{"formula": "tetragonal SrZrO₂S", "sg": "P4mm, #99", "xc": "PET-OMAD-S (machine-learned potential)", "elastic tensor component C44 [GPa]": 32.88, "VRH Poisson's ratio": 0.298, "isotropic aggregate VP [km s⁻¹]": 5.755, "polycrystalline shear wave velocity [km s⁻¹]": 3.085, "Debye temperature ΘD from the average sound velocity [K]": 391.4}